Calculated properties

DFT (r2SCAN) run on intermetallic Pd6Ga2Al5 (R-3m, no. 166) finished: magnetization M = 0.00 μB per atom